Computed values

| Compound | Space group | Theory | Remark | Formation energy referenced to the R-3m phases of TaS₂ and TaSe₂ [meV atom⁻¹] |
|---|---|---|---|---|
| S1 Se7 Ta4 | Cm | MS-PBEl | doubtful: it includes the strain energy of another functional's geometry | 0.424 |